Computed values

crystal	space group	lab value	method	remark	formation energy [eV per atom]
BaSrSb2O4Cl2	Amm2	-	MACE-MPA-0+D3(BJ) (machine-learned potential)	-	-2.35
TaPt2Ag	I4/mmm	-	AM05	-	-0.42
MoSi2-type FeAl2	-	FeAl2 (P-1): formation enthalpy -18.9 kcal/mol (298 K)	RPA@r2SCAN	-	-0.32
tetragonal Zr2AuAg	P4mm, No. 99	-	RPA@r2SCAN	-	-0.35
trigonal Sc2GeSb2Te7	P-3m1, No. 164	-	rVV10	-	-0.53
monoclinic SnPtS3Se	Cm, No. 8	-	MACE-MPA-0+D3(BJ) (machine-learned potential)	-	-0.45
CuInSn2O6	R3	-	DFT-PBEsol	-	-1.41
PbGe13	I-4m2	-	DFT-PBEsol	-	0.06
monoclinic Ca2HfNbN4	P2/m, No. 10	-	MACE-MPA-0 (machine-learned potential)	-	-1.43
orthorhombic Sr2PdPtSn6	Amm2, No. 38	-	PET-MAD-S 1.6 (machine-learned potential)	-	-0.62
orthorhombic AuInSTe	I212121, No. 24	-	DFT-PBEsol	-	-0.20
tetragonal TiVGe	I4/mmm, No. 139	-	DFT-HSE06	doubtful: it includes the strain energy of another functional's geometry	-0.68
tetragonal Hg4CdS3Se2	I4mm, No. 107	-	vdW-DF-cx	-	-0.47
rhombohedral Zr2Pt2SnSi	R3m, No. 160	-	PET-OMat-S (machine-learned potential)	-	-1.02
cubic TaAgCu4	F-43m, No. 216	-	DFT-r2SCAN	-	0.11
monoclinic RbAgGaF6	C2, No. 5	-	DFT-r2SCAN	-	-2.38
cubic perovskite CsMgCl3	Pm-3m, No. 221	-	PET-OMAD-S (machine-learned potential)	-	-2.00
hexagonal Be5Sc	P6/mmm, No. 191	-	DFT-HSE06	-	-0.22
MgZr3Pt2AgAl2	Amm2	-	DFT-r2SCAN	-	-0.74
cubic Nb3Ge	Pm-3m, No. 221	-	DFT-PBEsol	-	-0.24
tetragonal VCuAl	P4/nmm, No. 129	-	MACE-MPA-0 (machine-learned potential)	-	-0.21
Lu2Zr2O7 pyrochlore	-	-	SCAN	doubtful: it includes the strain energy of another functional's geometry	-3.78
LiTaF6	Fm-3m	-	RPA@r2SCAN	-	-3.33
hexagonal BaNi3Ag2	P6/mmm, No. 191	-	vdW-DF2	-	-0.02